Calculations on the (100) surface of Te3SeO8 in P-1 (ending in O over O, half a plane of Te and SeO, from the bulk band edges) with HSE yield an ionization energy of 6.8 eV.
Calculations on the (111) surface of CrN (chromium(III) nitride) in #63 (top layer a half-occupied layer of Cr, then N, from the bulk band edges) with r²SCAN yield an ionization energy of 4.7 eV.
Calculations on the (100) surface of full-Heusler Fe₂NbAl in #225 (top layer a half-occupied layer of Fe, then NbAl, from the bulk band edges) with HSE yield an ionization energy of 4.2 eV.
Calculations on the (010) surface of valentinite (diantimony trioxide) (top layer O, then Sb, from the bulk band edges) with HSE yield an ionization energy of 6.5 eV.